DFT results

Q: What does HISS give for orthorhombic Ti₂NbMo₃(010) (space group Amm2) (6.5 Å film)?
A: The computed energy gap is 0.00 eV.

Task: estimate the HSE12 result for the (100) surface of PtSnS (space group Pca21) (6.1 Å film).
Answer: computed energy gap 1.70 eV

Task: estimate the hybrid DFT (HSE06) result for monoclinic La₂WMoC₃(010) (space group Cm) (5.1 Å film).
Answer: computed energy gap 0.00 eV

Q: What does PBEsol+D3(BJ) give for rhombohedral Cd₂Hg₂STe₃(112̄0) (space group R3m) (6.7 Å film)?
A: The computed energy gap is 1.28 eV.

Q: What does HSE03 give for a (010) film of Hf₂ZnSi (about 9 Å thick (on the ordered crystal's own axes))?
A: The computed energy gap is 0.00 eV.

Task: estimate the hybrid DFT (HSE06) result for the (010) surface of InGaPSb (space group Cm) (4.2 Å film).
Answer: computed energy gap 2.10 eV

Q: What does hybrid DFT (HSE06) give for orthorhombic Cd₂SiO₄(001) (space group Fddd) (8.9 Å film)?
A: The computed energy gap is 2.82 eV.

Q: What does HISS give for the (100) surface of NbRh5 (space group Cmmm) (5.7 Å film)?
A: The computed energy gap is 0.00 eV.

Task: estimate the r2SCAN+D3(BJ) result for hexagonal BaCdOS (space group P6₃mc).
Answer: computed energy gap 2.45 eV

Q: What does r2SCAN+SOC give for tetragonal BaSr₃Zn₂(110) (space group P4mm) (5.5 Å film)?
A: The computed energy gap is 0.00 eV.

Q: What does hybrid DFT (HSE06) give for TaRhCu4 (space group F-43m)?
A: The computed energy gap is 0.00 eV.

Q: What does HSE03 give for β-BaZrF₆(110) (15.8 Å film)?
A: The computed energy gap is 8.23 eV.